First-principles data

Calculations on Ba3Ge2N2 [P21/m] with r2SCAN+rVV10 yield a charge-current spin polarization P_j (majority spin positive) of 0.00 %, an RMS Fermi velocity v_F,rms of 4.40 10⁵ m/s, a lowest intraband plasma frequency over all polarization directions of 0.39 eV, a ρ × λ of 56.1 10⁻¹⁶ Ω m², a minimum ρλ over the transport axes of 19.7 10⁻¹⁶ Ω m² and a plasma frequency ω_p along a of 0.47 eV.
With r2SCAN, we obtain for K₂ZnTe₂ [#72] (temperature: 600, carriers: electrons, doping: 19) an AMSET-calculated n-type mobility at 600 K along the axis with the second-highest mobility of 4 cm²/(V s), a relative contribution of polar optical phonons to electron scattering in the pure crystal at 600 K of 99 %, a Fröhlich scattering rate for electrons in the pristine material at 600 K of 505.3 per ps, an AMSET carrier mobility at an n-type doping level of 10¹⁹ cm⁻³ and T = 600 K of 3 cm²/(V s), a σ (AMSET, n_e = 10¹⁹ cm⁻³, T = 600 K) of 5 S/cm and a peak n-type thermoelectric power factor S²σ at 600 K along the most favorable axis, from AMSET of 5.4 μW/(cm K²).
With r2SCAN, we obtain for NaAg₂In₅ [#71] a density of 6.77 g cm⁻³, an energy above the lowest-energy combination of other phases of 47 meV per atom, an atomization energy per atom of 2.43 eV per atom and a total DOS at the Fermi energy of 0.31 per eV per atom.
With r2SCAN, we obtain for NaPb₂BiO₆ [#146] an incompressibility of 95 GPa.